Calculated properties

a Si dangling bond (backed by three Si) near the interface of SiO2 on Si0.75Ge0.25(001) strained to Si, 0.8 Å into the Si0.75Ge0.25 from interface 2, total charge -1, reaction: Si-H + H in a bond of the channel → bare Si + H2 | DFT-r2SCAN (remark: one path at one site in one model; the bonds that change differ from those named; the reactants have a lower arrangement; the same calculation in HSE06 missed its lab check) | energy of the initial state relative to the neutral dangling bond alone, H2 in the gas and an electron at the conduction edge of Si0.75Ge0.25 0.16 eV
antipolar orthorhombic (Pbca) ZrO2 with Y on 12.5% of the cation sites, Si on 6.25% of the cation sites and compensating vacancies on 3.12% of the O sites, stress-free, one quasi-random Zr26Y4Si2O62 cell | DFT (LDA) (remark: not checked against measurements) | E − E_Pca2_1 9.8 meV per formula unit